Calculated properties

r2SCAN+rVV10 predicts that (cyclopentadienyl)trimethoxohafnium adsorbed on a full inhibitor layer of (dimethylamino)trimethylsilane (bound by SiMe3(NMe2) → SiC5H14N* + ½ H2; 2.0 per nm²) on bare (110) face of tungsten (supercell area of 1.48 nm²) has a shortest distance from the molecule's Hf to an inhibitor's H of 3.12 Å, a height of the precursor's Hf above the undisturbed layer's top heavy atom of 1.5 Å and a net Bader charge of the adsorbed molecule of -0.02 e.